Within PET-OMat-S (machine-learned potential), tetragonal CuZrHf in #123 (remark: without LO-TO splitting) is found to have a highest zone-center phonon frequency of 194 cm⁻¹. cubic CaSiO$_{3}$ perovskite in #221 was studied in DFT-LDA (remark: without LO-TO splitting), where its highest zone-center phonon frequency equals 762 cm⁻¹. Within r2SCAN meta-GGA, orthorhombic PdV in #51 ([100] axis strained by +1.5%, remaining dimensions unchanged) (remark: without LO-TO splitting) is found to have a highest zone-center phonon frequency of 224 cm⁻¹. Within r2SCAN+D3(BJ), cubic ordered BaTe$_{0.75}$S$_{0.25}$ in #221 (remark: without LO-TO splitting) is found to have a highest zone-center phonon frequency of 120 cm⁻¹. Within HSE06 hybrid DFT, trigonal Si$_{5}$C in #156 (remark: without LO-TO splitting) is found to have a highest zone-center phonon frequency of 757 cm⁻¹. CuIn2AsSe2 in I-4m2 (+3% biaxial strain in the (001) plane, other dimensions held) was studied in DFT (PBEsol) (remark: without LO-TO splitting), where its highest zone-center phonon frequency equals 202 cm⁻¹. Within DFT (PBEsol), orthorhombic TiMnCu$_{2}$S$_{2}$Se$_{2}$ in #42 (remark: not the ground state; without LO-TO splitting) is found to have a highest zone-center phonon frequency of 396 cm⁻¹. AuCuAsO4 in I-4 was studied in r2SCAN meta-GGA (remark: without LO-TO splitting), where its highest zone-center phonon frequency equals 745 cm⁻¹. cubic GaFe in #221 was studied in DFT-LDA (remark: without LO-TO splitting), where its highest zone-center phonon frequency equals 270 cm⁻¹. Within PET-MAD-S 1.6 (machine-learned potential), CrB-type TaB (remark: without LO-TO splitting) is found to have a highest zone-center phonon frequency of 634 cm⁻¹. tetragonal CdBeSi$_{2}$As$_{4}$ in #82 was studied in r2SCAN meta-GGA (remark: without LO-TO splitting), where its highest zone-center phonon frequency equals 472 cm⁻¹. trigonal Zr$_{3}$HfSe$_{6}$Te$_{2}$ in #156 was studied in r2SCAN+D3(BJ) (remark: without LO-TO splitting), where its highest zone-center phonon frequency equals 259 cm⁻¹.